First-principles data

Q: What does r2SCAN give for an O atom (bonded to 2 In, 1 Ga and 1 Zn; 3.03 Å from the defect) at interstitial H (charge -1; as H on metal; nearest metals Zn at 1.5 Å, Ga at 2.5 Å, Ga at 2.7 Å, In at 2.9 Å and Ga at 3.0 Å) in InGaZnO4 quenched into the amorphous state at 3 K ps⁻¹ (remark: not checked against measurements; a learned potential made the glass; usually not the lowest form at this charge; includes a lasting rearrangement of the glass; without the cell's charged background, about 0.2 eV higher per unit of positive charge; with the core hole its sign may differ)?
A: The initial-state contribution to the O 1s binding energy shift from the average over O atoms in the defect-free film is 0.37 eV and the O 1s BE shift (initial state only, same atom, defective minus pristine) is 0.19 eV.